Computed values

With r2SCAN+D3(BJ)-ATM, we obtain for the (0 1 0) surface of RhPd5 (Cmmm) (slab thickness = 5.8 Å) a surface energy σ of 2.0 J/m².